Computed values

Co1 Si2, close-packed step with a triangular microfacet (type B) between (111) terraces, CaF2 type, unreconstructed, intact Si-Co-Si terrace layer, step height 1 layer, vicinal plane (110), terrace width 4.3 Å, 3rd lowest-energy edge (PBEsol, midpoint μ), min. CN = 4 at Co, ΔN_Si = −1 per period vs. bulk + terraces, for Si with CN = 8 (r_cut = 2.76 Å)
functional: DFT-PBEsol
outward displacement from the bulk position normal to the vicinal surface: -0.12 Å
average bond length change relative to bulk: -1.8 %

Ir in Fm-3m, no. 225, step running along the [010] direction on the (100) facet, unreconstructed monatomic step, vicinal (501) surface, terrace width 9.6 Å, Ir atom with coordination number 6 (cutoff 3.25 Å)
functional: DFT-PBEsol
outward displacement from the bulk position normal to the vicinal surface: -0.18 Å
average bond length change relative to bulk: -3.4 %
centroid of the occupied d-projected DOS with respect to EF: -2.71 eV

Cu in Fm-3m, no. 225, step running along the [1-12] direction on the (110) facet, unreconstructed monatomic step, vicinal (7 5 -1) surface, terrace width 6.2 Å, Cu atom with coordination number 6 (cutoff 3.03 Å)
functional: DFT-PBEsol
outward displacement from the bulk position normal to the vicinal surface: -0.14 Å
average bond length change relative to bulk: -2.9 %
centroid of the occupied d-projected DOS with respect to EF: -2.32 eV